{"compound": "ZrHf2CaN4", "space_group": "P2_1/m", "method": "DFT (r2SCAN)", "formation enthalpy [eV atom⁻¹]": -1.87}
{"compound": "Ta2CuAgO6", "space_group": "C2/m", "method": "hybrid DFT (HSE06)", "magnetic moment [Bohr magnetons per atom]": 0.00}